formula  symmetry  case  method  remark  result
Ag2PbGeO4  P-3m1  at 4 GPa  LDA  -  DOS within ~0.2 eV of EF 0.359 states/eV per atom
cubic KLaO6Ti2  Fm-3m, no. 225  -  PBEsol+U  doubtful  reciprocal of the direction-averaged inverse hole effective mass 1.205 m_0
rhombohedral AlInO6Sc2  R3, no. 146  biaxially strained by +1.5% in the (0001) plane  LDA  -  unit-cell parameter a 5.239 Å; c-axis length 13.66 Å; crystallographic density Dx 5.029 g/cm3; ⟨dNN⟩ 1.970 Å; min. Sc–1NN distance 2.029 Å; distance from Sc to its farthest first-shell neighbor 2.180 Å
Au2AsPO8  C2  +1.5% biaxial strain in the (001) plane  HSE06@PBE  -  calculated direct gap Eg,dir 3.496 eV
Sb2SeTe2  C2/m  -  PBE+D3(BJ)+SOC  doubtful: it includes the strain energy of another functional's geometry  heat of formation -0.15 eV atom⁻¹
CuZn4O5  R3m  -  MACE-MPA-0 (machine-learned potential)  -  lowest Γ-point phonon frequency excluding acoustic modes (imaginary reported as negative) 46.15 cm⁻¹
monoclinic As2Cl2GeSi  C2, no. 5  -  PBE+D3  doubtful  reciprocal of the direction-averaged inverse hole effective mass 0.810 m_0
cubic AsGa2P  F-43m, no. 216  -  GGA-PBEsol  -  average volume per atom 21.3 Å³/atom